Calculated properties

Calculations on the gas-phase reaction Hf(CH3)2Cp2 + HOSiH2OSiH2OH → Hf(OSiH2OSiH2OH)(CH3)Cp2 + CH4 (path: proton relay through the neighboring OH; second reactant: a molecular model of a pair of neighbouring silanols; surface modeled: silica) with transition-state theory with Eckart tunneling on ωB97M-V//ωB97X-D3(BJ) (remark: not checked against measurements; the direct proton transfer may be lower) yield a log10 rate constant (cm3 molecule-1 s-1, 100 °C, high-P limit) of -18.8, a log10 rate constant (cm3 molecule-1 s-1, 200 °C, high-P limit) of -18.6, a log10 rate constant (cm3 molecule-1 s-1, 300 °C, high-P limit) of -18.4 and a log10 rate constant (cm3 molecule-1 s-1, 400 °C, high-P limit) of -18.3.
Calculations on the gas-phase protolysis WH2Cp2 + HCOOH → WH2(HCOO)Cp + CpH with transition-state theory with Eckart tunneling on PBE0-D3(BJ)//ωB97X-D3(BJ) (remark: the same calculation in ωB97M-V missed its lab check on rates) yield a log10 rate constant (cm3 molecule-1 s-1, 100 °C, high-P limit) of -32.9, a log10 rate constant (cm3 molecule-1 s-1, 200 °C, high-P limit) of -29.0, a log10 rate constant (cm3 molecule-1 s-1, 300 °C, high-P limit) of -26.5 and a log10 rate constant (cm3 molecule-1 s-1, 400 °C, high-P limit) of -24.6.
With transition-state theory with Eckart tunneling on ωB97M-V//ωB97X-D3(BJ), we obtain for PtCl2(CO)2 + HI → PtClI(CO)2 + HCl (gas-phase protonolysis) (remark: this method missed its lab check on rates) a log10 rate constant (cm3 molecule-1 s-1, 100 °C, high-P limit) of -21.6, a log10 rate constant (cm3 molecule-1 s-1, 200 °C, high-P limit) of -19.8, a log10 rate constant (cm3 molecule-1 s-1, 300 °C, high-P limit) of -18.7 and a log10 rate constant (cm3 molecule-1 s-1, 400 °C, high-P limit) of -17.8.
Calculations on the gas-phase reaction Al(CH3CH(CH3)O)(CH3)2 + Si(CH3)(OSiH3)3 → Al(CH3)3 + Si(OSiH3)3(OCH(CH3)2) (second reactant: a molecular model of a methyl; surface modeled: a low-k organosilicate) with transition-state theory with Eckart tunneling on PW6B95-D3(BJ)//ωB97X-D3(BJ) (remark: not checked against measurements; another of the model's groups binds in the highest saddle, which may lie too low) yield a log10 rate constant (cm3 molecule-1 s-1, 100 °C, high-P limit) of -25.1, a log10 rate constant (cm3 molecule-1 s-1, 200 °C, high-P limit) of -23.6, a log10 rate constant (cm3 molecule-1 s-1, 300 °C, high-P limit) of -22.6 and a log10 rate constant (cm3 molecule-1 s-1, 400 °C, high-P limit) of -21.9.